DFT results

Calculations on N-site F in GaN (charge +1, spin 1/2, about Cs symmetry, nucleus: Ga with 4 N at 1.94 to 1.95 Å, 3.13 Å from the atom with the most spin, mean of 2 alike) with PBEsol on HSE06 geometries (remark: this charge is never the stable one; the isotropic part lacks core polarization) yield a Fermi contact term for ⁶⁹Ga of 75.3 MHz and a ⁶⁹Ga anisotropic hyperfine parameter b (A∥ = a + 2b) of 2.75 MHz.

With DD-PBE0 on HSE06 geometries, we obtain for a vacancy of In next to interstitial H in InGaZnO4 in P2/m (Ga and Zn ordered in rows, charge -1, spin 1/2, on the In site with 6 O at a mean 2.19 Å, about Cs symmetry, nucleus: Ga with 5 O at 1.87 to 2.17 Å, 3.7 Å from the atom with the most spin, mean of 2 alike) (remark: the isotropic part lacks core polarization) a Fermi contact term for ⁶⁹Ga of -2.92 MHz and a ⁶⁹Ga anisotropic hyperfine parameter b (A∥ = a + 2b) of 0.37 MHz.

Calculations on Ga-site Na in monoclinic Ga2O3 (charge -1, spin 1/2, on the Ga site with 6 O at a mean 2.00 Å, about C1 symmetry, nucleus: Ga with 6 O at 1.94 to 2.07 Å, 4.45 Å from the atom with the most spin) with DD-PBE0 on HSE06 geometries (remark: the isotropic part lacks core polarization) yield a Fermi contact term for ⁶⁹Ga of -5.71 MHz and a ⁶⁹Ga anisotropic hyperfine parameter b (A∥ = a + 2b) of 0.74 MHz.